First-principles data

When TiB2 in No. 141 is calculated with DFT-r2SCAN, the bulk modulus is 267 GPa. Experimentally, TiB2 (P6/mmm) has a bulk modulus of 237 GPa.